First-principles data

Crystal, Space group, Case, Functional, Density of states within about 0.4 eV of the Fermi level [states/eV per atom]
ZrNi2Si2, No. 139, "Cu atom occupying a Ni lattice site, 1 of 10 replaced", BLYP, 0.542
TaPtS2Se2, No. 156, "neutral Ta-site vacancy, 24 atoms per supercell", vdW-DF3-opt2, 0.324